r2SCAN meta-GGA predicts that gallium(III) nitride (space group P63mc) (hexagonal wurtzite, compressive loading parallel to [10-10], cell otherwise free to deform) has a distance between the Ga-N neighbours that the load stretches most (at 10% compressive strain) of 1.935 Å, a distance between the Ga-N neighbours that the load stretches most (at 12% compressive strain) of 1.936 Å, a distance between the Ga-N neighbours that the load stretches most (at 14% compressive strain) of 1.940 Å, a distance between the Ga-N neighbours that the load stretches most (at 16% compressive strain) of 1.945 Å and a distance between the Ga-N neighbours that the load stretches most (at 17% compressive strain) of 1.949 Å.